Computed values

When ordered ScTa$_{0.5}$Nb$_{0.5}$Ru$_2$Si$_2$ (Pm, no. 6) is calculated with r2SCAN, the density of states within about 0.4 eV of the Fermi level is 0.463 states/eV per atom and the energy of mixing from ScTaRu2Si2 and ScNbRu2Si2 in the Pmn21 structure is -0.175 meV/atom.

We ran PBE on Si$_8$Ge$_7$C (Pm, no. 6) and found that its density of states within about 0.4 eV of the Fermi level is 0.081 states/eV per atom and its energy of mixing from SiGe and SiC in the Pm structure is 65.76 meV/atom.

When Ti$_\text{Sb}^{0}$ in InTi$_4$C$_2$Sb (P$\bar{6}$m2, no. 187) (calculated in a cell of 32 atoms) is calculated with PBE, the density of states within about 0.4 eV of the Fermi level is 0.595 states/eV per atom.

We ran PBE on a neutral Zn vacancy in TiZnTe4 (P2/m) (24-atom cell) and found that its density of states within about 0.4 eV of the Fermi level is 0.523 states/eV per atom.

When V$_\text{In}^{0}$ (11-fold site) in BiIn$_2$ (P$\bar{6}$m2, no. 187) (calculated in a cell of 27 atoms) is calculated with r2SCAN, the density of states within about 0.4 eV of the Fermi level is 0.446 states/eV per atom.

When Zn$_3$Cu$_3$P$_4$ (P$\bar{4}$3m, no. 215) is calculated with revPBE, the density of states within about 0.4 eV of the Fermi level is 0.410 states/eV per atom.

When a neutral O vacancy in AuInO2 (R-3m) (28-atom cell) is calculated with AM05, the density of states within about 0.4 eV of the Fermi level is 0.023 states/eV per atom.

When S$_\text{Te}$ in ordered Hf$_{0.5}$Zr$_{0.5}$Se$_{1.5}$Te$_{0.5}$ (P3m1, no. 156) (substituted fraction x = 1/4) is calculated with rev-vdW-DF2, the density of states within about 0.4 eV of the Fermi level is 0.176 states/eV per atom.